Crystal & Method & Remark & log10(k$_{des}$/s⁻¹) at 200 °C & log10(k$_{des}$/s⁻¹) at 300 °C & log10(k$_{des}$/s⁻¹) at 400 °C \\
\hline
Mo(C$_{6}$H$_{6}$)(CO)$_{3}$/Mo(110) adsorption system & detailed balance with unit sticking on optB88-vdW//rev-vdW-DF2 & the same calculation in rev-vdW-DF2 missed its lab check on binding energies & -33.7 & -24.3 & -17.7 \\